MgCdZn₃O₅ (magnesium cadmium zinc oxide) in Cm
functional: PBEsol
energy of formation: -1.62 eV/atom

titanium disulfide, As(S) center in a sheet, 1 in 24
functional: PET-MAD-S 1.6 (machine-learned potential)
substitution energy: 2.38 eV

Mo₂S₃Te in P2₁/m
functional: PET-MAD-S 1.6+D3(BJ) (machine-learned potential)
energy of formation: -0.85 eV/atom

intermetallic Zr₂GaBi (0 1 0) surface in Amm2, 7.8 Å film
functional: PBE
remark: doubtful: it includes the strain energy of another functional's geometry
surface energy: 1.33 J/m2

YTaC₂ (yttrium tantalum carbide) in R3̄m, (112̄0) surface plane, 6.5 Å film
functional: r2SCAN
work function: 2.85 eV

Ge₄HfSn₂SiO₁₆ in P1
functional: PBE0
calculated band gap: 5.62 eV

WMoSe₂Te₂ in P6̄m2, Sb(Mo) center, 1 in 4
functional: PBE
remark: doubtful
net spin moment of the cell: 0.000 μB
largest spin moment on one atom: 0.000 μB

ZrTi₂N₃ (zirconium titanium nitride) in Immm, (0 1 0) surface plane, 4.4 Å film
functional: PBE
mean distance to the nearest neighbour: 2.096 Å
distance between the film's outermost nuclei: 2.303 Å
shortest distance between two atoms: 2.067 Å